non-crystalline In–Ga–Zn oxide with [In]:[Ga]:[Zn] = 2:1:1, O atom (bonded to 1 In, 1 Ga and 1 Zn at 1.83 to 2.11 Å), defect-free quenched configuration #7 by LAK on r2SCAN geometries (remark: such values missed their lab check; a learned potential made the glass) → quadrupole coupling C_Q of ¹⁷O 2.67 MHz